Computed values

| formula | space group | system | theory | result |
|---|---|---|---|---|
| trigonal Ca6Sn2O | P-3m1 | neutral Sn_{Ca} defect, 27-atom supercell, elemental reference states | PBEsol | defect formation energy 0.4 eV |
| trigonal Ru4Rh | P-3m1 | Pt_{Ru} defect (site 1 of 4), x_Pt = 12.5% | r²SCAN+SOC | density of states within about 0.4 eV of the Fermi level 0.998 states/eV per atom |